Simulation summary

LaAg4Zn in Cmmm, #65 by r²SCAN → D(E) averaged from about 0.2 eV below to about 0.2 eV above E_F 0.554 states/eV per atom
PtRuAl2 in Fm-3m by PBEsol+DMFT → maximum dynamically screened moment of a d shell in the paramagnetic state 0.074 μB, largest instantaneous d-electron local moment 1.355 μB, quasiparticle mass enhancement 1.104